First-principles data

When RuCu2Al3 intermetallic (P4/mmm, No. 123) is calculated with PBEsol, the bulk modulus K is 156 GPa.
We ran SevenNet-0 (machine-learned potential) on Zn4Cu3Ag intermetallic (R-3m, No. 166) and found that its bulk modulus K is 100 GPa.
We ran PBEsol on the barium iron hydride BaFe2H6 (P6/mmm, No. 191) and found that its bulk modulus K is 67 GPa.
We ran PET-OMat-S (machine-learned potential) on the tantalum tungsten chromium nitride Ta2W3CrN6 (C2/m, No. 12) and found that its bulk modulus K is 357 GPa.
When AlGa4In2ScAs8 (Pm, No. 6) is calculated with PET-OMat-S (machine-learned potential), the bulk modulus K is 55 GPa.
We ran MACE-MPA-0 (machine-learned potential) on Ru2Ni3Cu2 intermetallic (R3m, No. 160) and found that its bulk modulus K is 195 GPa.
We ran PET-OMat-S+D3(BJ) (machine-learned potential) on the magnesium silver indium selenide Mg2AgInSe4 (I-42m, No. 121) and found that its bulk modulus K is 50 GPa.
When BaPd2Ga intermetallic (P63/mmc, No. 194) is calculated with PBEsol, the bulk modulus K is 60 GPa.
When ScFe4Ga4Al4 (I4/mmm) is calculated with PET-OMat-S (machine-learned potential), the bulk modulus K is 120 GPa.
We ran PBEsol on Fe7PtNi6 intermetallic (P4/mmm, No. 123) and found that its bulk modulus K is 217 GPa.
We ran PET-MAD-S 1.6 (machine-learned potential) on Pd5Au2Cu intermetallic (I4/mmm, No. 139) and found that its bulk modulus K is 155 GPa.
We ran HSE06 on MoCu2Ru2Ni3 intermetallic (Pmm2, No. 25) and found that its bulk modulus K is 222 GPa.